Simulation summary

Q: What does rev-vdW-DF2 give for the reaction Al(N(CH3)2)2(iPr-amd)* → Al(N(CH3)2)2* + iPr-amd* on Al/Cu-terminated θ-CuAl2(101) (iPr-amd: N,N'-diisopropylacetamidinate) (remark: this method puts whole depositions too far uphill)?
A: The energy of reaction with all species adsorbed separately is 0.05 eV.

Q: What does rev-vdW-DF2//r2SCAN+rVV10 give for the etch step (*N)2(*NH)Si(CF3) + HF(g) + H2O(g) → (*N)2SiF(CF3) + *NH2 + H2O(g) (HF breaking the Si-N back bond (to *NH), with H2O as the proton's relay) on β-Si3N4(0001) with NH2 and NH coverages of 6.0 and 6.0 nm⁻² (1.50 nm² supercell) (remark: r2SCAN+rVV10 missed its lab check on barriers; a lower path may exist; a proton is already shared or passed in the adsorbed state; the path runs on past a lower adduct)?
A: The reaction barrier measured from the adsorbed initial state is 2.30 eV and the overall activation energy (maximum energy rise from any state to any later state, desorption included) is 2.63 eV.

Task: estimate the HISS result for Se on O's site in β-Ga2O3 (C2/m) (on the O site with 3 Ga neighbours at a mean 1.91 Å, net spin 0 μB at charge +4 and 1 μB at charge +3, in a metastable form at charge +4) (remark: it has rearranged away from the named sites; a lower electronic state was found; one charge is never the lowest (negative U); the host also self-traps holes; such values missed their lab check).
Answer: vertical valence-band-to-defect transition energy, initial charge +4 4.44 eV

Task: estimate the optB88-vdW//rev-vdW-DF2 result for the reaction ZrCpCl* → ZrCl* + (Cp)* on Al-terminated D023-ZrAl3(110) (remark: this method puts whole depositions too far uphill).
Answer: energy of reaction with all species adsorbed separately 1.08 eV